Bi2EuO4Cl (P4/mmm) was studied in r²SCAN, where its formation energy equals -2.02 eV atom⁻¹.

FeK2IO6 (R-3m) was studied in r²SCAN, where its formation energy equals -1.22 eV atom⁻¹.

Within PBE, V2SiO7 (I-4) is found to have a formation energy of -2.40 eV atom⁻¹.

Within r2SCAN+rVV10, BOF (P3m1) is found to have a formation energy of -2.65 eV atom⁻¹. As measured, B3O3F3 (phase not stated) has a formation enthalpy of -2454 kJ/mol (298.15 K, solution calorimetry).

Na6Si2O7 (P-1) was studied in r²SCAN, where its formation energy equals -2.38 eV atom⁻¹. In experiments on Na6Si2O7 (phase not stated), the formation enthalpy is -3583 kJ/mol, or -2.4755 eV/atom (298 K).

CrFeZnO4 (P-4m2) was studied in r²SCAN, where its formation energy equals -1.96 eV atom⁻¹.

ErNaS2 (R-3m) was studied in rev-vdW-DF2, where its formation energy equals -1.95 eV atom⁻¹.

Within HSE06+D3, BiBO3 (P2/c) is found to have a formation energy of -1.87 eV atom⁻¹.